## gaseous Hf(OMe)4(OH2), name: aquatetramethoxohafnium
ωB97M-V//ωB97X-D3(BJ) results
remark: more diffuse functions might bind the anion more; the ion is at best metastable
H 1s weight in the excess-electron MO of the relaxed anion: 16 %
O 2s weight in the excess-electron MO of the relaxed anion: 4 %
proportion of the added electron's orbital lying outside the occupied shells of the free atoms at the optimized anion geometry: 72 %
rms radius of the anion orbital holding the extra electron after geometry relaxation: 4.0 angstrom

## gaseous AlCl3(NH3), name: amminetrichloroaluminium
ωB97M-V//ωB97X-D3(BJ) results
H 1s weight in the excess-electron MO of the relaxed anion: 15 %
Al 3p weight in the excess-electron MO of the relaxed anion: 12 %
N 2s weight in the excess-electron MO of the relaxed anion: 11 %
proportion of the added electron's orbital lying outside the occupied shells of the free atoms at the optimized anion geometry: 56 %
rms radius of the anion orbital holding the extra electron after geometry relaxation: 3.1 angstrom